First-principles data

Calculations on Nb4Ta5 (space group Fmmm, #69) with MS-B86bl (remark: doubtful: it includes the strain energy of another functional's geometry) yield a formation energy from the elements of 0.0 eV atom⁻¹.
Calculations on a neutral Sc vacancy defect (Vac_Sc) (site 2 of 2) in Sc7YN8 (space group Fm-3m, #225) (32-atom cell, chemical potentials of the pure elements) with optB86b-vdW (remark: doubtful: it includes the strain energy of another functional's geometry) yield a formation energy of 10.0 eV.
Calculations on Sc5CN4 (space group I4/m, #87) with DFT-PBEsol yield an electronic density of states near the Fermi level (within about 0.2 eV) of 0.306 states/eV per atom, a polycrystalline shear modulus in the Voigt-Reuss-Hill approximation of 139.1 GPa, an E_VRH of 339.2 GPa, a C11 of 381.4 GPa, a C12 of 108.8 GPa and a C13 of 109.9 GPa.
With DFT-PBEsol, we obtain for the (0 0 1) face of Nb2TaSi6 (space group C222, #21) (19.7 Å thin film) a surface energy of 2.5 J m-2.
With r²SCAN+SOC, we obtain for IrHf2Si2 (space group Immm, #71) (remark: doubtful: it includes the strain energy of another functional's geometry) a formation energy from the elements of -1.0 eV atom⁻¹.
With r²SCAN+D3(BJ), we obtain for the (0 1 0) face of ordered In0.6Al0.4As0.8Sb0.2 (space group Imm2, #44) (8.5 Å thin film) a valence band maximum below the vacuum level of 4.9 eV.
With vdW-DF3-opt2, we obtain for Y at the Hf position (Y_Hf) in V2Hf2C3 (space group C2/m, #12) (1 out of 10) an electronic density of states near the Fermi level (within about 0.4 eV) of 0.414 states/eV per atom.
With DFT-HSE06, we obtain for Ge substituting for Al in MoAl (space group Fd-3m) (1 in 16) (remark: doubtful: the average over energy may be far from the value at the Fermi level itself, and can even change the other way) an electronic density of states near the Fermi level (within about 0.4 eV) of 0.249 states/eV per atom.
With DFT-PBEsol, we obtain for Al12Re (space group Im-3, #204) an electronic density of states near the Fermi level (within about 0.4 eV) of 0.247 states/eV per atom.
With MEAM (force field), we obtain for Pt4V (space group I4/m, #87) a volume of 15 A^3/atom.
With DFT-HSE06, we obtain for AlZnTi3 (space group Cmcm, #63) an electronic density of states near the Fermi level (within about 0.2 eV) of 0.736 states/eV per atom.
With MS1, we obtain for W substituting for Pd in PdTe2 (space group P-3m1) (1 in 9) (remark: doubtful: a missing or small moment may come from starting with too little spin, or none) an electronic density of states near the Fermi level (within about 0.4 eV) of 0.545 states/eV per atom.
Calculations on a neutral C vacancy (next to 6 Hf) in Hf3Zr2C4N (space group R-3m) (30-atom cell, from the pure elements) with DFT-PBEsol (remark: doubtful: it relaxed to a cell whose proportions differ from the given one's by over 8%) yield a formation energy of 1.3 eV.
With DFT-r2SCAN, we obtain for Sn3WS5Se3 (space group Cm, #8) an electronic density of states near the Fermi level (within about 0.4 eV) of 0.388 states/eV per atom.
Calculations on ScHfTaO6 (space group P42nm) with MACE-MPA-0 (machine-learned potential) yield a minimum optical phonon frequency ω_min at the Γ point (imaginary modes negative) of 65.49 cm⁻¹.
Calculations on neutral Ir on the Ag site (Ir_Ag) in AgIrRu6 (space group P4/mmm, #123) (32-atom cell, chemical potentials of the pure elements) with BLYP (remark: doubtful: it includes the strain energy of another functional's geometry) yield a formation energy of -2.5 eV.
Calculations on the (010) surface of CaPtAl (space group Pbcm) (3.8 Å film) with rev-vdW-DF2 yield an electronic density of states near the Fermi level (within about 0.2 eV) of 0.650 states/eV per atom.
With DFT-PBEsol, we obtain for a neutral Ca vacancy defect (Vac_Ca) (8-fold site) in AlGa2Ca5 (space group Fmmm, #69) (32-atom cell, chemical potentials of the pure elements) a formation energy of 2.2 eV.
Calculations on the (0 1 0) face of AlGa2B2P5 (space group Cm, #8) (5.3 Å thin film) with MS1 yield a valence band maximum below the vacuum level of 5.5 eV.
With rev-vdW-DF2, we obtain for a sheet of Ge2SeTe (space group Pmc21) (1 layer) a cleaving energy of 0.4 J m-2.
With r²SCAN+D3(BJ), we obtain for ZnAs2F12 (space group P-1, #2) an electron effective mass m* of 0.75 mₑ.
Calculations on Ni3Pt2La (space group P6/mmm, #191) with DFT-r2SCAN yield a calculated electronic band gap of 0.0 eV.
With PET-OMat-S (machine-learned potential), we obtain for the (1 1 0) face of NiMn2Cr (space group P4/mmm, #123) (8.2 Å thin film) a surface energy of 2.0 J m-2.
With DFT-PBEsol, we obtain for Y2IrGa3 (space group P63/mmc) a formation energy from the elements of -0.8 eV atom⁻¹.
Calculations on a (110) film of Mn4FePtNi4 (about 9 Å thick (on the ordered crystal's own axes)) with DFT-HSE06 yield a work function φ of 3.8 eV.
Calculations on Al2Mg6Sr (space group P4/mmm, #123) with DFT-HSE06 yield a calculated electronic band gap of 0.0 eV.
With BLYP, we obtain for Zr at the vanadium position (Zr_V) (site 2 of 2) in V2Ta2SrO11 (space group Cm, #8) (1 out of 4) a calculated energy of the lowest unoccupied state relative to the highest occupied state of 0.666 eV.
Calculations on Bi at the As position (Bi_As) (6-fold site) in Zn4As2Se (space group Cmcm, #63) (1 out of 8) with DFT-r2SCAN yield a cell parameter a of 6.709 Å, a cell parameter along the b axis of 11.29 Å, a c of 8.072 Å, a ⟨d⟩ from the doped site to its 6 NNs of 2.732 Å and a change in average atomic volume of 3.102 %.
Calculations on the (11-20) face of ZnCu2PdY4 (space group R-3m, #166) (7.3 Å thin film) with DFT-r2SCAN yield a work function φ of 3.3 eV.
Calculations on Cu3Al3SiSe8 (space group P-4) with PET-OMat-S (machine-learned potential) yield a formation energy from the elements of -0.6 eV atom⁻¹.
With HSE03, we obtain for ordered RhPSe0.5S0.5 (space group P2_1, #4) (remark: doubtful: it includes the strain energy of another functional's geometry) an energy of mixing ΔE_mix (reference states: RhPSe and RhPS, both in space group P213) of 14.67 meV per atom.
Calculations on Pd at the Cu position (Pd_Cu) in wurtzite-stannite Cu2MgSiS4 (1 out of 8) with DFT-PBEsol yield a net spin magnetization integrated over the cell of 0.992 μB and a largest atomic spin magnetic moment of 0.325 μB.